Computed values

According to DFT-HSE06, La on Zr's site next to Ta on Zr's site in monoclinic ZrO2 (space group P21/c) (charge -1, spin 1/2, about C1 symmetry, nucleus: O with 3 Zr at 2.09 to 2.36 Å, 1 Ta at 2.23 Å and 1 O at 2.39 Å, 2.23 Å from the atom with the most spin) has a ¹⁷O isotropic hyperfine coupling constant of 0.29 MHz, an A_dip(¹⁷O) (A∥ = A_iso + 2A_dip) of -3.29 MHz, a net unpaired spin inside the atomic Voronoi polyhedron of 0.035 electrons and a l = 1 component of the spin population in the atom's PAW sphere of 0.005 electrons.

At the PBEsol on HSE06 geometries level, the complex formed by a Ti-on-Hf substitution and an interstitial Li atom in monoclinic hafnium(IV) oxide (space group P21/c) (charge 0, spin 1/2, about C1 symmetry, nucleus: O with 2 Hf at 2.04 to 2.12 Å, 1 Li at 2.10 Å and 1 Ti at 2.12 Å, 2.12 Å from the atom with the most spin) shows a ¹⁷O isotropic hyperfine coupling constant of 3.26 MHz, an A_dip(¹⁷O) (A∥ = A_iso + 2A_dip) of -2.56 MHz, a CQ(¹⁷O) of -1.35 MHz and a net unpaired spin inside the atomic Voronoi polyhedron of 0.019 electrons.